compound & case & theory & remark & nearest-neighbor distance from the molecule's H to inhibitor O [Å] & vertical distance of the precursor's Hf above the undisturbed layer's highest heavy atom [Å] & Bader charge of the adsorbate [e] \\
\hline
amorphous SiO$_2$ surface bearing 4.1 OH groups per nm² & (cyclopentadienyl)tris(dimethylamido)hafnium adsorbed on a full inhibitor layer of butyltrihydroxysilane (bound by Si(nBu)(OH)3 + H* → SiC4H11O2* + H2O; 2.8 per nm²), less one molecule per cell,, 1.45 nm² cell & r2SCAN+rVV10 & a better pose may have been missed; one patch of a glass that a learned potential made; the slab has a lower form & 2.35 & -0.2 & 0.03 \\